Crystal, Symmetry, Method, Maximum local magnetic moment [μB], μ_0M [T], Absolute value of the spin polarization at E_F [%], Energy gain of the FM state over the most stable alternative spin configuration [meV per magnetic atom]
gadolinium monochloride, P-3m1, r2SCAN+rVV10, 7.26, 0.00, 0.0, 0.0
MoReFeB2, Cmmm, DFT (r2SCAN), 2.65, 0.00, 0.0, -132.8